First-principles data

DFT-PBEsol run on LaBiTe2F2 (P3m1), 1 + 1 superlattice finished: hole conductivity effective mass (directional harmonic mean) = 0.920 m₀, modulus of rigidity (Hill average) = 11.96 GPa, Hill Young's modulus EH = 33.08 GPa, highest phonon frequency at q = 0 for the cell used in the calculation = 222.0 cm⁻¹, νH = 0.383
DFT-r2SCAN run on Ge2LaNi2 (I4/mmm, #139) (remark: doubtful: it includes the strain energy of another functional's geometry) finished: formation enthalpy = -0.70 eV/atom
DFT-r2SCAN run on HfN4Pb2Ti (Cm, #8), 1/1 superlattice finished: hole conductivity effective mass (directional harmonic mean) = 0.786 m₀
DFT-PBE run on VWFe4Al2 (P4/mmm), 1 + 1 superlattice finished: net spin moment = 0.09 μB/atom
r²SCAN+rVV10 run on molybdenum(IV) telluride (MoTe2), 2D sheet, double layer, 180° relative rotation, Te facing a hollow of the other layer (remark: doubtful: two programs disagree under rev-vdW-DF2) finished: distance between the centres of the two layers = 7.306 Å
PET-OMAD-S (machine-learned potential) run on NbSi8Ta2Ti (C222, #21), 2/2 superlattice finished: cell volume per atom = 14.2 Å³/atom
SevenNet-l3i5 (machine-learned potential) run on S2SeTeZn4 (Pm, #6), 2/2 superlattice finished: cell volume per atom = 23.4 Å³/atom
DFT-PBEsol run on rock-salt titanium mononitride (Fm-3m, #225) finished: average DOS within approximately ±0.4 eV of the Fermi level = 0.402 states/eV per atom